{"formula": "Ge3Si(11-20) surface", "sg": "No. 156", "case": "9.9 Å thick hydrogen-passivated film", "xc": "DFT-PBEsol", "z_max − z_min of the non-H nuclei in the slab [Å]": 7.932, "minimum interatomic distance excluding H atoms [Å]": 2.393}
{"formula": "GeSi3(11-20) surface", "sg": "No. 160", "case": "5.8 Å thick hydrogen-passivated film", "xc": "DFT-PBEsol", "z_max − z_min of the non-H nuclei in the slab [Å]": 3.880, "minimum interatomic distance excluding H atoms [Å]": 2.340}
{"formula": "zinc blende SiSn(110) surface", "case": "6.4 Å thick hydrogen-passivated film", "xc": "DFT-PBE", "z_max − z_min of the non-H nuclei in the slab [Å]": 4.224, "minimum interatomic distance excluding H atoms [Å]": 2.604}
{"formula": "SnGe3(11-20) surface", "sg": "No. 156", "case": "4.2 Å thick hydrogen-passivated film", "xc": "DFT-PBE", "z_max − z_min of the non-H nuclei in the slab [Å]": 2.171, "minimum interatomic distance excluding H atoms [Å]": 2.459}
{"formula": "GeSi5", "sg": "P3m1", "case": "(11-20) surface, 7.8 Å film, hydrogen-capped", "xc": "DFT-PBE", "z_max − z_min of the non-H nuclei in the slab [Å]": 5.893, "minimum interatomic distance excluding H atoms [Å]": 2.353}
{"formula": "SnSi3", "sg": "R3m", "case": "(11-20) surface, 6.1 Å film, hydrogen-capped", "xc": "DFT-PBEsol", "z_max − z_min of the non-H nuclei in the slab [Å]": 4.224, "minimum interatomic distance excluding H atoms [Å]": 2.347}
{"formula": "diamond cubic Si", "sg": "Fd-3m", "case": "(001) surface, 9.6 Å film, hydrogen-capped", "xc": "DFT-PBE", "z_max − z_min of the non-H nuclei in the slab [Å]": 8.151, "minimum interatomic distance excluding H atoms [Å]": 2.356}
{"formula": "C", "sg": "Fd-3m", "case": "(111) surface, 4.1 Å film, hydrogen-capped", "xc": "DFT-PBEsol", "z_max − z_min of the non-H nuclei in the slab [Å]": 2.521, "minimum interatomic distance excluding H atoms [Å]": 1.529}